First-principles data

r2SCAN on r2SCAN+rVV10 geometries predicts that a surface Mo atom (bonded to H and 10 Mo; level with the adsorbate-free surface's top heavy atom; one of 2 alike) beside the adsorbed product of the step B2H6 → H* + B2H5* (B2H6 dissociates at its B-H bond) on bare Mo(110) (coverage 0.89 per nm²) (remark: the product may have lower forms) has a Bader charge of Mo (ground state) of 0.08 e and a Bader charge of Mo (with the core hole, counting its charge) of -0.35 e.